When a Niᵢ center in α-Ga₂O₃ (R3̄c) (RTA at 300 K, q = +2, S = 2/2, n_def = 1×10²⁰ cm⁻³, without phonon–carrier scattering) is calculated with HSE06 (partly with r2SCAN force constants) + T-matrix and Boltzmann transport (remark: the same calculation in r2SCAN missed its lab check on dopants that give free carriers; the defect's scattering is probably a little low; leaves out scattering by the defect's spin or reorientation), the phonon frequency at 50% cumulative lattice thermal conductivity is 2.3 THz and the phonon mean free path at 50% cumulative thermal conductivity is 53 nm.

When an extra Pd atom in amorphous W4N (relaxed from the largest voids, mean over sites) is calculated with PBEsol on r2SCAN geometries (remark: not checked against measurements; a learned potential made the glass; an estimate, as the glass settled further at some sites), the incorporation energy with respect to bulk Pd is 0.63 eV.

We ran optB88-vdW//rev-vdW-DF2 on SiHCl₃(ads) → SiCl₃(ads) + H(ads) on MoSi₂(112) (tetragonal, Si termination, F precoverage 14.5 nm⁻²) (surface cell area 1.24 nm²) (remark: the same calculation in rev-vdW-DF2 missed its lab check on clean surfaces' barriers; the layer has a lower arrangement that the search missed; the surface itself rearranges; the layer rearranges into a higher form than its reference, and a lower one may exist; may include a further rebuilding of the surface) and found that its E_TS − E(gas-phase reactant) is 1.09 eV and its coverage-induced shift of the transition-state energy from its clean-surface value, both relative to the gas phase is 1.05 eV.

When an O atom (neighbours Ga at 1.88 Å (which has 5 O), Ga at 1.92 Å (3 O), In at 2.08 Å (5 O); 3.23 Å from the defect) at an O vacancy with one H 3.2 Å away (charge -1; as H on metal; the missing O was bonded to 1 In and 2 Ga; the metals nearest to the vacant site are In at 1.7 Å, Ga at 1.7 Å, Ga at 2.2 Å, Ga at 2.6 Å and Ga at 3.5 Å) in amorphous ternary oxide containing indium and gallium in a mole ratio of 1 to 1 is calculated with HSE06 on r2SCAN geometries (remark: such values missed their lab check; a learned potential made the glass; metals trap two of the electrons, and in HSE06 such forms are almost never as stable as charge +1; includes a lasting rearrangement of the glass), the nuclear quadrupole coupling constant C_Q of ¹⁷O is 4.68 MHz and the EFG asymmetry parameter η is 0.43.

When a single C atom inserted into amorphous TiN (ensemble average over cells, no zero-point contribution) is calculated with PBEsol on rescaled r2SCAN geometries (remark: not checked against measurements; a site's energy may be too low, if the glass itself settled; a most stable site has a host atom moved to another place, and a lower one may have been missed; a learned potential made the glass), the solution energy at the most stable site per atom, relative to diamond is -0.35 eV.

We ran r2SCAN meta-GGA on Sb on Zr's site in monoclinic ZrO2 (P21/c) (net spin 1 μB at charge 0 and 0 μB at charge -1) (remark: one charge is never the lowest (negative U); the host also self-traps holes; such energies were too low in their lab check) and found that its E_em for hole capture at q = -1 (vertical, if radiative) is 1.18 eV and its vertical photoionization energy for hole emission from charge state 0 is 3.24 eV.

We ran rev-vdW-DF2 on an ordered monolayer of the amine C4H11N (R-NH2 → RNH2*, R = butyl) on bare Ir(111) substrate (2-molecule cell, 4.49 molecules/nm²) and found that its tail gauche bond count is 0 per cell, its average number of molecule–surface bonds is 1 per molecule and its average distance from the adsorbate's N to the surface Ir atoms it is bonded to is 2.19 angstrom.

When the band of the Mo-Cl stretch of Cl bonded to Mo (mixed with the Hf-O stretch of O bonded to Hf and Mo; one mode per cell) at the reacting site before the step O-MoO2Cl* + H2O → O-MoO2(OH)* + HCl (earlier: MoO2Cl2 binds at O-H and loses Cl as HCl) on hydroxylated m-HfO₂(1̄11) (2.3 terminal OH and 2.3 μ-OH per nm²) (cell area 1.3 nm²) is calculated with r2SCAN+rVV10, the ⟨d⟩ of the stretching bonds is 2.270 angstrom, the Cartesian spring constant between the bonded atoms along the internuclear axis is 13.8 eV/Å² and the weight of the assigned motion in the band is 69 %.

When the F dopant at the O site of amorphous Ga-Zn-O with cation ratio Ga:Zn = 5:1 (O site, pre-defect bonds to Ga of 1.85/1.85/1.89 Å, E_F = E_C, vs. ½F₂ and ½O₂) is calculated with HISS (remark: a learned potential made the glass; not checked against measurements; one site in one model; it settled at another place or with other bonds), the formation energy in charge state +1 is 0.91 eV.

We ran r2SCAN on r2SCAN+rVV10 geometries on a surface O atom (bonded to Ti; accepting an H bond from N, accepting 2 H bonds from O; 0.2 Å below the adsorbate-free surface's top heavy atom) beside reacted trimethyl(pyrrolidino)silane (turned into C7H18NSi (with H from the slab, with no bond to the surface)) on TiO₂(001) (anatase, hydroxylated, terminal OH at 4.7 nm⁻²) (adsorption density 0.78 nm⁻²) (remark: the real surface's full reconstruction is left out; other products may be lower) and found that its atoms-in-molecules (AIM) charge on O in the ground state is -1.11 e and its q_Bader(O) with the core hole (hole charge included) is -0.69 e.

When an O atom (bonded to 1 In and 2 Ga; 3.39 Å from the defect) at interstitial H (charge -1; as a hydroxyl; nearest metals Ga at 2.4 Å, Ga at 2.6 Å, Zn at 2.7 Å, Ga at 2.8 Å and In at 3.0 Å) in amorphous In-Ga-Zn oxide (In:Ga:Zn = 1:4:1) is calculated with r2SCAN meta-GGA (remark: not checked against measurements; a learned potential made the glass; it may ionize in a larger cell; metals trap two of the electrons, and in HSE06 such forms are almost never as stable as charge +1; without the cell's charged background, about 0.2 eV higher per unit of positive charge; with the core hole its sign may differ), the initial-state contribution to the O 1s binding energy shift from the average over O atoms in the defect-free film is -0.18 eV and the change in the atom's initial-state O 1s binding energy on introducing the defect is 0.13 eV.

We ran r2SCAN meta-GGA on a Zn atom (with a share of the trapped electrons; neighbours O at 1.96 and 2.02 Å; H at 1.76 Å; nearest metal Zn at 2.51 Å; 1.71 Å from the defect) at an O vacancy with one H 2.7 Å away (charge -1; as H on metal; the missing O was bonded to 4 Zn; the metals nearest to the vacant site are Zn at 1.6 Å, Zn at 1.7 Å, Zn at 1.7 Å, Zn at 2.8 Å and Zn at 3.1 Å) in amorphous ternary oxide containing indium and zinc in a mole ratio of 1 to 5 (remark: a learned potential made the glass; metals trap two of the electrons, and in HSE06 such forms are almost never as stable as charge +1) and found that its number of s electrons gained within the atom's sphere on introducing the defect is 0.06.